First-principles data

* Pb2ZrHfO6 (space group Fm-3m), on the lattice of Pb2ZrTiO6: DFT (LDA) computed E_g 2.34 eV
* PtHfS2Te2, two-dimensional crystal, +3% uniaxial strain in its plane, at right angles to a shortest lattice vector: DFT-PBE (remark: doubtful) density of states within about 0.2 eV of the Fermi energy 0.198 states/eV per atom